With OFR2, we obtain for GaZrSi (P-6m2, no. 187) a calculated energy gap of 0.00 eV.

Calculations on Sn2AgCsO3 (C2, no. 5) with MACE-MPA-0 (machine-learned potential) yield a lowest optical-branch frequency at the BZ center (negative for an imaginary mode) of 34.30 1/cm.

Calculations on RhNaSe2 (P-3m1, no. 164) with MS2 yield a formation enthalpy of -0.80 eV atom⁻¹.

With r2SCAN+D3(BJ)-ATM, we obtain for GaInCu2O4 (Pmma, no. 51) an electron effective mass m* of 0.48 m0.

With HSE, we obtain for WVZr (Imma, no. 74) an electronic DOS in a window of about ±0.2 eV centered on the Fermi energy of 1.017 states/eV per atom.

With r²SCAN, we obtain for Ca2BaS3 (Immm, no. 71) an electron effective mass m* of 0.50 m0.

Calculations on CsTe (Pbam, no. 55) with r²SCAN yield a bulk modulus of 13 GPa.

With PBE0+SOC, we obtain for CsSnO6I (P312) a bulk modulus of 52 GPa.

Calculations on SiP (R3m, no. 160) (1 GPa) with r2SCAN+D3(BJ) yield a volume change of -2.870 %.

With GGA-PBEsol, we obtain for Cu2Cd3Zr3 (P-62m, no. 189) a lowest optical-branch frequency at the BZ center (negative for an imaginary mode) of 63.51 1/cm.

Calculations on In4GaAs2Bi3 (R3m, no. 160) with GGA-PBEsol yield a V/N of 32.6 A^3/atom.

Calculations on TaAs (I4_1md, no. 109) (under +4.5% shear between [001] and [110]) with GGA-PBEsol yield a calculated energy gap of 0.00 eV.

Calculations on Gd2In2Se5S (Cm) with rev-vdW-DF2+U yield a maximum atom-resolved spin moment of 6.873 μ_B.

Calculations on CoLuSi (P4/nmm, no. 129) with PBEsol+DMFT yield a largest screened d-shell local moment in the paramagnetic phase of 0.160 μ_B, a largest instantaneous d-shell magnetic moment of 1.387 μ_B and a quasiparticle mass enhancement factor m*/mb of 1.148.

With r²SCAN, we obtain for ZnPtSc (P-62m, no. 189) a formation enthalpy of -0.99 eV atom⁻¹.

Calculations on Sr5CdO6 (C2/m) with mBEEF yield a formation enthalpy of -2.67 eV atom⁻¹.